First-principles data

With r2SCAN, we obtain for Ti4N5 (I4/m) a least plasma energy over polarisations of 3.44 eV, a ratio of the second-greatest to the greatest of the three principal plasma energies of 0.90, a share of sunlight that a flat surface absorbs of 60 %, a transmittance of daylight through a film 10 nm thick of 36 %, a plasmonic quality −ε1/ε2 at 633 nm of 0.00 and a reflectance at 633 nm of 39 %. Calculations on Ni<sub>2</sub>ThSe<sub>4</sub> (No. 88) with Meep, on r2SCAN with the gap of HSE06 yield a wire-grid extinction ratio at 248 nm of 50.4 dB and a wire-grid transmittance at 248 nm of 41 %. Calculations on CuCd<sub>2</sub>AlTe<sub>4</sub> (No. 121) with r2SCAN yield a formation energy of -0.48 eV per atom. Calculations on Y<sub>7</sub>ZrW<sub>4</sub>N<sub>16</sub> (No. 6) with r2SCAN yield a volume of 15.1 Å³ per atom. Calculations on Sb<sub>2</sub>Se<sub>2</sub>S (10-10) (No. 186) with r2SCAN+rVV10 yield a surface energy of 0.43 J/m². With r2SCAN, we obtain for Co2Mn7N9 (C2/m) a volume of 8.8 Å³ per atom. Calculations on ScSbTe<sub>3</sub> (No. 160) with r2SCAN+rVV10 yield a bulk modulus of 33 GPa. With r2SCAN, we obtain for YGe<sub>3</sub> (No. 65) a shear modulus of 57 GPa and a Young's modulus of 139 GPa.